When the reaction Si-H* + MoO2Cl2 → Si-(MoO2Cl2·H)* on Si(100)-(2×1), with one OH and one H on each dimer, and every OH on the same side of the row (1.18 nm² cell) is calculated with r²SCAN+rVV10, the final-state (FS) bond length of the new H–Mo bond is 1.69 Å and the final-state (FS) bond length of the new O–Si bond is 1.67 Å. We ran r²SCAN-D4//ωB97X-D3(BJ) on the post-reaction complex of the ligand exchange AlF3 + BCl3 → AlClF2 + BCl2F in the gas phase (singlet) (remark: not checked against measurements) and found that its enthalpy relative to the separated reactants at 298 K is -118.1 kJ/mol.